Computed values

We ran ωB97M-V/SMD//B3LYP-D4 on aqueous-phase silicon–nitrogen bond hydrolysis assisted by H3PO4 in silicon nitride modeled as the Si(NH2)2F-N(SiH3)2 cluster (with 3 extra explicit water molecules and 1 M etchant, via an associative route other than the lowest route identified) (remark: this method missed its lab check; ωB97M-V's Si-N barriers are far below those from measured etch rates) and found that its Gibbs free energy barrier at 25 °C (largest rise from the reactants or any preceding minimum) is 39.0 kJ mol⁻¹.
When Si–N bond cleavage by H3PO4 together with H3O⁺ in the silicon nitride cluster model Si(OH)3-NH2 in aqueous solution (associative reaction path, 1 M etchant as a preformed complex, 3 added explicit waters) is calculated with LC-ωPBE-D3(BJ)/SMD//B3LYP-D4 (remark: this method missed its lab check; ωB97M-V's Si-N barriers are far below those from measured etch rates), the Gibbs free energy barrier at 25 °C (largest rise from the reactants or any preceding minimum) is 28.7 kJ mol⁻¹ and the base-10 logarithm of the per-bond Eyring rate in s⁻¹ at 25 °C and a pre-associated etchant concentration of 1 mol L⁻¹ is 7.8.
When the aqueous cleavage of the Hf-O bond of Hf(OH)3-OTi(OH)3 (a cluster model of doped or mixed HfO2) by HF (pathway with the entering group first bound to the metal, at 1 M etchant with 3 more explicit waters) is calculated with r2SCAN-D4/SMD//B3LYP-D4 (remark: this method missed its lab check; the metal has fewer neighbors than in many solids, so may react far more easily than its film; the metal may hold too few waters; ωB97M-V's barriers on metals are below measured ones; forms with a further bridge, which can be much lower, were left out), the Gibbs free energy barrier at 25 °C (largest rise from the reactants or any preceding minimum) is 64.1 kJ mol⁻¹ and the log10 of the Eyring rate constant per bond (s⁻¹) at 25 °C and 1 M etchant is 1.6.
We ran PBE0-D3(BJ)/SMD//B3LYP-D4 on the aqueous cleavage of the Si-Si bond of SiH-Si at a corner of a ten-atom cage cut from silicon and capped with H, as on a (111) face (a cluster model of silicon) by F⁻ (with 3 extra explicit water molecules and 1 M etchant, via an associative route other than the lowest route identified) (remark: this method missed its lab check; rough, as a constrained structure stands in for a saddle) and found that its Gibbs free energy barrier at 25 °C (largest rise from the reactants or any preceding minimum) is 122.1 kJ mol⁻¹.
We ran ωB97M-V/C-PCM//B3LYP-D4 on the cleavage of the V–O bond by H3PO4 in water for the VO(OH)2-OVO(OH)2 cluster model of V2O5 (3 additional explicit water molecules, 1 M etchant, alternative to the lowest pathway found, incoming group binds to the metal first) (remark: this method missed its lab check; the metal has fewer neighbors than in many solids, so may react far more easily than its film; the metal may hold too few waters; ωB97M-V's barriers on metals are below measured ones; forms with a further bridge, which can be much lower, were left out) and found that its Gibbs free energy barrier at 25 °C (largest rise from the reactants or any preceding minimum) is 48.6 kJ mol⁻¹.
When neutral aqueous hydrolysis of Si(OSiH3)F2–OSiH3 (a cluster mimicking SiO2) at the Si–O bond (competing associative path, not the lowest found, 3 extra explicit waters, pure water) is calculated with r2SCAN-D4/SMD//B3LYP-D4 (remark: this method missed its lab check), the Gibbs free energy barrier at 25 °C (largest rise from the reactants or any preceding minimum) is 38.7 kJ mol⁻¹.
We ran ωB97M-V/SMD//B3LYP-D4 on the wet chemical oxidation of the Si-Si bond of Si(SiH3)F2-SiH3 (Si cluster model) with aqueous HOCl (3 additional explicit water molecules, 1 M etchant, stepwise oxidation) (remark: this method missed its lab check) and found that its Gibbs free energy barrier at 25 °C (largest rise from the reactants or any preceding minimum) is 63.3 kJ mol⁻¹, its log10 of the Eyring rate constant per bond (s⁻¹) at 25 °C and 1 M etchant is 1.7 and its log_10 of the per-bond second-order Eyring rate constant (M⁻¹ s⁻¹) at 25 °C in the dilute limit is 1.7.
When the aqueous cleavage of the Si-Br bond of Si(SiH3)3-Br (a cluster model of silicon after a halogen's etch) by water (helped by HF) (3 further explicit waters, etchant at 1 mol/L, an alternative to the lowest path found, direct path with no adduct) is calculated with ωB97M-V/SMD//B3LYP-D4 (remark: this method missed its lab check), the Gibbs free energy barrier at 25 °C (largest rise from the reactants or any preceding minimum) is 56.4 kJ mol⁻¹.
When the aqueous cleavage of the Si-O bond of Si(OH)3-OAl(OH)3⁻ (a cluster model of a silicate of Al) by F⁻ (with 3 extra explicit water molecules and 1 M etchant, via an associative route other than the lowest route identified) is calculated with PBE0-D3(BJ)/SMD//B3LYP-D4 (remark: this method missed its lab check; continuum solvation is poor at so high a charge; the metal has fewer neighbors than in many solids, so may react far more easily than its film; the metal may hold too few waters; forms with a further bridge, which can be much lower, were left out), the Gibbs free energy barrier at 25 °C (largest rise from the reactants or any preceding minimum) is 103.1 kJ mol⁻¹.
We ran ωB97M-V/C-PCM//B3LYP-D4 on the breaking of the silicon-silicon bond in Si(SiH3)F2-SiH3 (a molecular model of silicon) by HCl under aqueous conditions (3 additional explicit water molecules, 1 M preassociated etchant, alternative associative pathway, not the lowest path found) (remark: this method missed its lab check; rough, as a constrained structure stands in for a saddle) and found that its Gibbs free energy barrier at 25 °C (largest rise from the reactants or any preceding minimum) is 133.2 kJ mol⁻¹.
We ran LC-ωPBE-D3(BJ)/SMD//B3LYP-D4 on the aqueous cleavage of the Si-O bond of SiH3-OSiH3 (a cluster model of hydrogen silsesquioxane) by water (helped by H3PO4) (with 3 extra explicit water molecules and 1 M etchant, via an associative route other than the lowest route identified) (remark: this method missed its lab check) and found that its Gibbs free energy barrier at 25 °C (largest rise from the reactants or any preceding minimum) is 74.2 kJ mol⁻¹.
We ran ωB97M-V/C-PCM//B3LYP-D4 on the B-O hydrolysis step in the dissolution of borosilicate glass by liquid water (cluster model B(OH)F-OSi(OH)3) (associative reaction in pure water with 3 more waters included explicitly) (remark: this method missed its lab check) and found that its Gibbs free energy barrier at 25 °C (largest rise from the reactants or any preceding minimum) is 30.1 kJ mol⁻¹ and its log10 k (Eyring, per bond, k in s⁻¹, 25 °C, pure water) is 7.5.